DFT results

Within PBEsol ΔSCF on HSE06 geometries, a Zr atom (bonded to 6 O at 1.94 to 2.55 Å; 2.8 Å from the defect's centre; 1.8 Å into the amorphous ZrO2 from the interface) at interstitial H (charge +1; 0.9 Å into the amorphous ZrO2 from the interface) in a stack of ZrO2 on SiO2 (both amorphous) (remark: atoms' shifts narrowly missed their lab check; one small model of the interface; includes a wider rearrangement of the stack) is found to have a core-level Zr 3d binding-energy shift (relative to the same atom without the defect) of 0.10 eV, an initial-state part of the Zr 3d shift (relative to the same atom without the defect) of 0.10 eV and a final-state (screening) part of the Zr 3d shift (relative to the same atom without the defect) of 0.00 eV.